First-principles data

At the HSE06 on r²SCAN geometries level, a Zn atom (bonded to 3 O; to 4 O without the defect; 2.60 Å from the defect) at an O vacancy (charge 0; the missing O was bonded to 5 Zn; nearest metals Zn at 1.9 Å, Zn at 2.0 Å, Zn at 2.1 Å, Zn at 2.4 Å and Zn at 2.6 Å) in gallium zinc oxide (amorphous, 1 Ga per 5 Zn) (remark: such values missed their lab check; a learned potential made the glass) shows a zinc-67 quadrupolar coupling C_Q of 50.6 MHz.
At the LAK on r²SCAN geometries level, a Zn atom (bonded to 5 O; 3.35 Å from the defect) at interstitial H (charge -1; as H on metal; nearest metals Zn at 1.7 Å, In at 1.9 Å, Zn at 2.5 Å, Ga at 2.9 Å and In at 3.2 Å) in amorphous 5:1:3 indium-gallium-zinc oxide (remark: such values missed their lab check; a learned potential made the glass; usually not the lowest form at this charge) shows a zinc-67 quadrupolar coupling C_Q of 15.9 MHz.
At the LAK on r²SCAN geometries level, a Zn atom (bonded to 5 O; 3.85 Å from the defect) at interstitial H (charge +1; as a hydroxyl; nearest metals Zn at 2.4 Å, Zn at 2.4 Å, In at 2.6 Å, Ga at 2.7 Å and In at 2.9 Å) in amorphous 5:1:6 indium-gallium-zinc oxide (remark: such values missed their lab check; a learned potential made the glass) shows a zinc-67 quadrupolar coupling C_Q of -22.0 MHz.
At the r2SCAN meta-GGA level, a Zn atom (bonded to 4 O; 3.42 Å from the defect) at an O vacancy holding one H (charge +1; as H on metal; the missing O was bonded to 1 Ga and 2 Zn; nearest metals Ga at 1.9 Å, Zn at 1.9 Å, Zn at 2.5 Å, Ga at 3.3 Å and Zn at 3.4 Å) in amorphous In-Ga-Zn oxide (In:Ga:Zn = 1:1:2) (remark: such values missed their lab check; a learned potential made the glass; the sign means little, as η is near 1) shows a zinc-67 quadrupolar coupling C_Q of -11.1 MHz and an asymmetry ηQ of the quadrupole coupling tensor of 1.
At the HSE06 on r²SCAN geometries level, a Zn atom (with a share of the trapped electrons; neighbours O at 1.92, 1.97 and 1.97 Å; nearest metal In at 2.80 Å; 4.25 Å from the defect) at interstitial H (charge -1; as a hydroxyl; nearest metals Zn at 2.5 Å, In at 2.7 Å, Zn at 2.7 Å, Zn at 2.8 Å and In at 3.1 Å) in amorphous 2:1:3 indium-gallium-zinc oxide (remark: such values missed their lab check; a learned potential made the glass; metals trap two of the electrons, and in HSE06 such forms are almost never as stable as charge +1; includes a lasting rearrangement of the glass) shows a zinc-67 quadrupolar coupling C_Q of 27.5 MHz and an asymmetry ηQ of the quadrupole coupling tensor of 0.43.
According to HSE06 on r²SCAN geometries, a Zn atom (bonded to 3 O; to 4 O without the defect; 3.38 Å from the defect) at an O vacancy holding one H (charge +1; as H on metal; the missing O was bonded to 1 In and 2 Ga; nearest metals Ga at 2.0 Å, In at 2.1 Å, Ga at 2.2 Å, Ga at 3.1 Å and In at 3.6 Å) in amorphous 1:4:1 indium-gallium-zinc oxide (remark: such values missed their lab check; a learned potential made the glass) has a zinc-67 quadrupolar coupling C_Q of 47.0 MHz.
At the LAK on r²SCAN geometries level, a Zn atom (bonded to 4 O; 2.65 Å from the defect) at interstitial H (charge -1; as a hydroxyl; nearest metals Zn at 2.3 Å, Zn at 2.4 Å, Zn at 2.7 Å, In at 2.7 Å and In at 3.0 Å) in indium zinc oxide (amorphous, 2 In per 1 Zn) (remark: such values missed their lab check; a learned potential made the glass; it may ionize in a larger cell; metals trap two of the electrons, and in HSE06 such forms are almost never as stable as charge +1) shows a zinc-67 quadrupolar coupling C_Q of 31.8 MHz.
At the HSE06 on r²SCAN geometries level, a Zn atom (bonded to 4 O at 1.92 to 1.98 Å) (the higher in coupling of 2 such) in indium zinc oxide (amorphous, 1 In per 5 Zn) (quenched structure 3, no defects) (remark: such values missed their lab check; a learned potential made the glass) shows a zinc-67 quadrupolar coupling C_Q of 13.6 MHz.
According to r2SCAN meta-GGA, a Zn atom (bonded to 4 O; 3.53 Å from the defect) at interstitial H (charge -1; as a hydroxyl; nearest metals Zn at 2.4 Å, Zn at 2.5 Å, Ga at 2.6 Å, Ga at 2.7 Å and Zn at 2.7 Å) in gallium zinc oxide (amorphous, 1 Ga per 1 Zn) (remark: such values missed their lab check; a learned potential made the glass; metals trap two of the electrons; includes a lasting rearrangement of the glass) has a zinc-67 quadrupolar coupling C_Q of 12.7 MHz and an asymmetry ηQ of the quadrupole coupling tensor of 0.24.
At the LAK on r²SCAN geometries level, a Zn atom (bonded to 4 O; 3.56 Å from the defect) at an O vacancy (charge +2; the missing O was bonded to 1 In and 3 Zn; nearest metals Zn at 2.3 Å, In at 2.4 Å, Zn at 2.8 Å, Zn at 2.9 Å and Zn at 3.0 Å) in indium zinc oxide (amorphous, 1 In per 2 Zn) (remark: such values missed their lab check; a learned potential made the glass; the sign means little, as η is near 1) shows a zinc-67 quadrupolar coupling C_Q of 21.2 MHz.
At the r2SCAN meta-GGA level, a Zn atom (bonded to 4 O; to 3 O without the defect; 2.38 Å from the defect) at interstitial H (charge -1; as a hydroxyl; nearest metals Zn at 2.4 Å, Zn at 2.5 Å, In at 2.6 Å, Ga at 2.9 Å and Ga at 3.3 Å) in amorphous 2:3:1 indium-gallium-zinc oxide (remark: such values missed their lab check; a learned potential made the glass; metals trap two of the electrons, and in HSE06 such forms are almost never as stable as charge +1; includes a lasting rearrangement of the glass) shows a zinc-67 quadrupolar coupling C_Q of 28.6 MHz and an asymmetry ηQ of the quadrupole coupling tensor of 0.59.
According to r2SCAN meta-GGA, a Zn atom (bonded to 4 O; 3.24 Å from the defect) at an O vacancy holding one H (charge +1; as H on metal; the missing O was bonded to 3 Ga; nearest metals Ga at 1.6 Å, Ga at 2.2 Å, Ga at 2.7 Å, Zn at 3.2 Å and Ga at 3.5 Å) in amorphous Ga-Zn oxide (Ga:Zn = 2:1) (remark: such values missed their lab check; a learned potential made the glass) has a zinc-67 quadrupolar coupling C_Q of 13.3 MHz and an asymmetry ηQ of the quadrupole coupling tensor of 0.51.
According to r2SCAN meta-GGA, a Zn atom (bonded to 4 O; 2.92 Å from the defect) at an O vacancy holding one H (charge +1; as H on metal; the missing O was bonded to 2 In, 1 Ga and 1 Zn; nearest metals In at 2.0 Å, In at 2.1 Å, Ga at 2.7 Å, Zn at 2.9 Å and Zn at 3.0 Å) in amorphous 3:2:1 indium-gallium-zinc oxide (remark: such values missed their lab check; a learned potential made the glass) has a zinc-67 quadrupolar coupling C_Q of 28.3 MHz and an asymmetry ηQ of the quadrupole coupling tensor of 0.62.
At the LAK on r²SCAN geometries level, a Zn atom (bonded to 5 O; 3.94 Å from the defect) at an O vacancy (charge 0; the missing O was bonded to 1 Ga and 3 Zn; nearest metals Ga at 1.4 Å, Zn at 1.6 Å, Zn at 2.2 Å, Zn at 2.3 Å and Zn at 3.2 Å) in amorphous Ga-Zn oxide (Ga:Zn = 1:2) (remark: such values missed their lab check; a learned potential made the glass) shows a zinc-67 quadrupolar coupling C_Q of 26.6 MHz.
According to r2SCAN meta-GGA, a Zn atom (bonded to 4 O; to 5 O without the defect; 2.07 Å from the defect) at an O vacancy with one H 3.4 Å away (charge -1; as H on metal; the missing O was bonded to 1 Ga and 2 Zn; the metals nearest to the vacant site are Zn at 1.6 Å, Zn at 1.7 Å, Zn at 2.1 Å, Zn at 2.2 Å and Zn at 3.3 Å) in amorphous 1:1:4 indium-gallium-zinc oxide (remark: such values missed their lab check; a learned potential made the glass; it may ionize in a larger cell; metals trap two of the electrons, and in HSE06 such forms are almost never as stable as charge +1; includes a lasting rearrangement of the glass) has a zinc-67 quadrupolar coupling C_Q of 33.3 MHz and an asymmetry ηQ of the quadrupole coupling tensor of 0.63.
According to HSE06 on r²SCAN geometries, a Zn atom (bonded to 4 O and 1 H; to 5 O without the defect; 2.16 Å from the defect) at an O vacancy holding two H (charge +2; as one H on metal and a hydroxyl; the missing O was bonded to 1 In and 3 Zn; nearest metals In at 1.9 Å, Zn at 2.2 Å, Zn at 2.2 Å, Zn at 2.3 Å and In at 3.3 Å) in indium zinc oxide (amorphous, 1 In per 3 Zn) (remark: such values missed their lab check; a learned potential made the glass) has a zinc-67 quadrupolar coupling C_Q of -18.2 MHz.